Calculations on the band of the rock of CH3 bonded to Si (mixed with the wag of SiH2 bonded to C and Ge; the lower in wavenumber of 2 such; one mode per cell) at the reacting site after the step SiH3CH3(g) → SiH2CH3* + H* (at neighbouring atoms of two dimers in one row (bare Si and bare Ge)) on clean Si(001)-(2×1) surface (2.4 nm² per periodic cell) with rev-vdW-DF2 (remark: not checked against measurements; the product may have lower forms) yield a surface-normal component of the infrared intensity per cell of 88 km/mol.

With DFT-PBEsol, we obtain for the band of the O-H stretch of weakly hydrogen-bonded OH bonded to Si (2 modes per cell) at the reacting site after the step O-H* + Si(nPr)Cl3 → O-SiCl3* + C3H8 on Q³ α-cristobalite SiO₂(101) surface (4.9 SiOH nm⁻²) (1.6 nm² per periodic cell) (remark: not checked against measurements; the product may have lower forms; rough, from few k-points) an IR intensity per cell summed over both in-plane directions of 960 km/mol.

Calculations on the band of the symmetric N-H stretch of weakly hydrogen-bonded NH2 bonded to Si (one mode per cell) at the reacting site after the step N-H* + HfCp(NMe2)3 → N-Hf(C5H5)(NMe2)2* + HNMe2 on β-Si3N4(0001) with 6.0 NH2 and 6.0 NH per nm² (1.5 nm² cell) with rev-vdW-DF2 (remark: not checked against measurements; the product may have lower forms) yield a surface-normal component of the infrared intensity per cell of 1.9 km/mol.

With rev-vdW-DF2, we obtain for the band of the O-H stretch of hydrogen-bonded OH bonded to two Al and Hf (the lower in wavenumber of 2 such; one mode per cell) at the reacting site after the step O-HfCl3* + H2O → O-HfCl2(OH)* + HCl (earlier: HfCl4 binds at O-H and loses Cl as HCl) on hydroxylated α-Al₂O₃(0001) surface with 15.3 bridging OH groups per nm² (1.4 nm² per periodic cell) (remark: not checked against measurements; the product may have lower forms) a surface-normal component of the infrared intensity per cell of 5.5 km/mol.